Computed values

We ran PET-MAD-S 1.6 (machine-learned potential) on tetragonal ordered SnS0.2Te0.8 in I4/mmm and found that its cell volume per atom is 31.1 Å^3/atom. We ran DFT (PBE) on Fe4GeSi3 in R3 and found that its cell volume per atom is 11.4 Å^3/atom. We ran DFT (PBE) on tetragonal Pb2GaSbO6 in P4/mmm (biaxial ε∥ = +2%, (100) plane) and found that its cell volume per atom is 13.4 Å^3/atom. When orthorhombic BaPbHfZrO6 in Pmmm (biaxial ε∥ = +1.5%, (001) plane) is calculated with DFT (PBEsol), the cell volume per atom is 14.6 Å^3/atom.